First-principles data

## Rh2O3(II)-type In$_{2}$O$_{3}$, negative charge carriers (e⁻)
r2SCAN + SOC results
thermopower S with 1e+18 carriers/cm³ at 600 K: -364 μV K⁻¹
thermopower S with 1e+19 carriers/cm³ at 600 K: -178 μV K⁻¹
thermopower S with 1e+20 carriers/cm³ at 600 K: -55 μV K⁻¹